Simulation summary

* barite-type BaBeF4: r2SCAN, of the electrons alone, at long wavelengths n 1.485, birefringence 0.014; vs measured: BaBeF4 (phase not stated): refractive index 1.461 (at 589 nm, greatest principal value)
* CaLaO(BO3) (P-62c): PBE0 mean atomic volume 13 Å³/atom
* CuPS3 (P42/mnm): r2SCAN formation energy -0.3 eV atom⁻¹
* KNaSn (P63/mmc): r2SCAN+rVV10 min ω_opt(Γ) -10 cm-1, maximum zone-center phonon frequency without the nonanalytic correction 167 cm-1
* CaPt3P (P4/nmm): PBEsol mean atomic volume 17 Å³/atom
* KWO3 (Pm-3m): phonons alone in PBEsol, at 300 K electron MFP at 300 K 25.5 nm
* AsOBr (P21): HSE06 calculated electronic band gap 4.0 eV
* chalcopyrite CaGeN2: r2SCAN dh 0.0 pC/N, highest piezoelectric charge constant in shear 229.1 pC/N, max. thickness-shear k² 40.9 %
* InSb2Te (R-3m), wavelength: 532, thickness: 10: PBE, for the best-conducting or the mean polarisation Epl of the lowest plasmon mode (best-conducting or average polarization) 4.87 eV
* KNaB2O4 (R3): PBEsol (remark: without LO-TO splitting) maximum zone-center phonon frequency (no LO-TO splitting) 1529 cm-1
* LuFe2B6 (Immm): a learned potential, quasi-harmonic to first order, on a structure that the potential relaxed and DFT didn't αc (300 K, MLIP) 5.2 ×10⁻⁶ K⁻¹
* In2O2ICl (Pmm2): HSE06 calculated electronic band gap 1.8 eV
* NiSi2P3 (I-4m2): r2SCAN mean atomic volume 17 Å³/atom
* Mg4Nb2O9 (P-3c1): HSE06, of the electrons alone, at long wavelengths n 1.906, birefringence 0.020
* Sr3Hg6Cd5Te2 (R-3m): r2SCAN+rVV10 ρ 8.71 g/cc, decomposition energy ΔEd (compound minus competing phases) 34 meV atom⁻¹
* BaMgAs2O7 (P-1): r2SCAN+rVV10 formation energy -2.2 eV atom⁻¹
* KOH (Cmc21): r2SCAN total magnetic moment per atom 0.0 μB/atom
* RuIrBe2 (Fm-3m): r2SCAN total magnetic moment per atom 0.0 μB/atom
* CsBeBr3 (P63/mmc): r2SCAN+rVV10 calculated electronic band gap 4.6 eV
* LiPdPtBe (F-43m): r2SCAN total magnetic moment per atom 0.0 μB/atom
* LuRh2 Laves phase: r2SCAN flat-surface solar absorptance 33 %, plasmonic quality factor −ε1/ε2 at 633 nm 0.52, 633 nm reflectivity 68 %, light transmittance τv of a layer of thickness 10 nm under daylight illumination 19 %
* Cs4HgC16 (P-3m1): PBEsol mean atomic volume 22 Å³/atom
* La4Th (R-3m): r2SCAN ρ 7.26 g/cc, atomization energy per atom 4.32 eV atom⁻¹
* ZnTe (P6422): HSE06 calculated electronic band gap 1.3 eV; vs measured: ZnTe (cubic, F-43m): band gap 2.28 eV (300 K, direct)
* ZnIn4SeS4 (R3m): r2SCAN+rVV10 conduction-band effective mass 0.20 m_e
* LiSrGaH6 (P-31c): r2SCAN+rVV10 ρ 2.78 g/cc, decomposition energy ΔEd (compound minus competing phases) 120 meV atom⁻¹, atomization energy per atom 2.55 eV atom⁻¹
* Li3Ge4Br11 (P-1): r2SCAN mean atomic volume 30 Å³/atom
* CsTl3I4 (R-3m): r2SCAN indirect exciton binding energy including ionic screening 0.1399 eV, Eb (lowest exciton, electronic + ionic screening) 0.1399 eV, radius of the lowest excitonic state with phonon screening 7.8 angstrom, fraction of the lowest exciton's binding energy lost to lattice screening 37 %, energy below which phonons contribute 90% of the ionic screening 11 meV, ratio Eb/ħω_ph for the direct exciton and the highest-frequency polar phonons 11.8
* Zr2Fe3Ni (R-3m): r2SCAN formation energy -0.2 eV atom⁻¹
* UCoC2 (Amm2), spin-restricted: r2SCAN formation energy 0.0 eV atom⁻¹
* Na2BaSb4O8 (P-4): r2SCAN calculated electronic band gap 2.8 eV
* LiNi2FeO4 (P4/mmm): r2SCAN+U largest local moment 3.96 μ_B, saturation magnetic polarisation Js 0.00 T, E(lowest non-FM order) − E(FM) -156 meV per magnetic atom